Simulation summary

With GGA-PBE, we obtain for Sn2Ir2Ba (I4/mmm) (spin-unpolarized) a heat of formation of -0.39 eV atom⁻¹.
Calculations on YZrRh2 (Pm-3m) with r2SCAN+rVV10 yield a heat of formation of -0.83 eV atom⁻¹.